With DFT (LDA), we obtain for orthorhombic Ba$_{3}$O$_{9}$Ti$_{2}$Zr (Amm2, #38) (biaxially strained by +1% in the (001) plane) (remark: doubtful: the result may have an error that comes from the set-up or the analysis) a CBM effective mass of 0.71 m₀. Calculations on monoclinic CdO$_{4}$Sn$_{3}$ (C2/m, #12) (in the unit cell of Sn$_{3}$GeO$_{4}$) with DFT (LDA) yield a CBM effective mass of 0.57 m₀. Calculations on tetragonal O$_{6}$Pb$_{2}$TiZr (P4/mmm, #123) with mBJ (remark: doubtful) yield a CBM effective mass of 1.04 m₀. With DFT-PBEsol, we obtain for tetragonal HfO$_{8}$Sn$_{3}$ (P$\bar{4}$2m, #111) a CBM effective mass of 0.23 m₀.